Within transition-state theory on rev-vdW-DF2//r²SCAN+rVV10 (no better than guessing on published processes), the initial uptake of MoCl5 after the inhibitor acetylacetone (enol) (100 Pa; a full layer wherever it stays) on amorphous Si3N4 with 4.3 NH2 and 4.3 NH per nm² versus amorphous SiO2 with 4.1 OH per nm² (precursor at 10 Pa) (remark: this method missed its lab check on sticking probabilities; first steps on ideal surfaces, not a film's selectivity; one patch of a glass that a learned potential made; the slab has a lower form; this approach missed its lab check on selectivity; uptake on Si3N4 may be too high; uptake on SiO2 may be too low) is found to have a log10 of the uptake rate ratio of Si₃N₄ to SiO₂ at 250 °C of 2.0 and a log10 of the uptake rate ratio of Si₃N₄ to SiO₂ at 400 °C of 2.0.